Calculated properties

Formula  Space group  Method  Result
HfTiIrPd  F-43m  r2SCAN  formation enthalpy -0.76 eV atom⁻¹
cubic V₆CoPd  Pm3̄  r2SCAN  color coordinate L* 86; color coordinate a* 1; CIE 1976 b* coordinate 7; C* value in CIELAB color space 7
triclinic TlHg₂PdF₈  P1̄  r2SCAN  electron DOS mass mde 5.3 mₑ; conduction-band effective DOS at 300 K 3e+20 cm⁻³; gap to the next-higher conduction band in the same spin channel 0.07 eV; mh* 2.5 mₑ; hole DOS effective mass 3.0 mₑ; effective density of states in the valence band at 300 K 1.3e+20 cm⁻³
monoclinic Na₂Mn(SeO₄)₂·2H₂O  P2₁/c  r²SCAN+U shifted to the HSE06 gap  long-wavelength limit of the optical refractive index n∞ 1.66; high-frequency dielectric constant 2.74; n(589 nm) 1.68; optical birefringence (λ → ∞) 0.020; optical birefringence at 589 nm 0.021; constringence 48